Crystal, Space group, System, Method, Remark, E_f [eV]
Ca2NH, Fd-3m, "neutral H interstitial, 32-atom cell, from the pure elements", LDA, doubtful: it includes the strain energy of another functional's geometry, 0.7